Calculations on Sc₂InAlN₄ (space group R3m) with vdW-DF3-opt2 yield a me* of 0.44 m_e.
With TASK, we obtain for Pb₄SnS₃Se₂ (space group I4mm) a me* of 0.23 m_e.
With TASK, we obtain for BeZnTe₂ (space group I-42d) a me* of 0.36 m_e.
Calculations on Sr₂SnF₈ (space group C2/m) with MS-B86bl yield a me* of 0.85 m_e.